Calculated properties

At the rev-vdW-DF2 level, ordered Sn₀.₂₅Si₀.₇₅ [Cm] (remark: doubtful: it includes the strain energy of another functional's geometry) shows an E_f of 0.13 eV atom⁻¹. At the GAM level, LuAlBr₆ [C2] (remark: doubtful: it includes the strain energy of another functional's geometry) shows an E_f of -1.27 eV atom⁻¹. At the MS-B86bl level, Mn₂IrGe [P4/mmm] shows an E_f of -0.26 eV atom⁻¹. According to DFT (PBEsol), BaRh6Si4 [P-6m2] has an E_f of -0.85 eV atom⁻¹. According to MACE-MPA-0 (machine-learned potential), Cu₂GaAlS₂Se₂ [C2] has an E_f of -0.63 eV atom⁻¹. At the PET-MAD-S 1.6 (machine-learned potential) level, NbV₅Ir₂ [P4̄m2] shows an E_f of -0.49 eV atom⁻¹. According to OFR2, Y₄Rh₄PbSi₃ [I4mm] (remark: doubtful: it includes the strain energy of another functional's geometry) has an E_f of -0.88 eV atom⁻¹. At the PET-MAD-S 1.6 (machine-learned potential) level, K₂SnHfSe₄ [P2/m] shows an E_f of -1.29 eV atom⁻¹.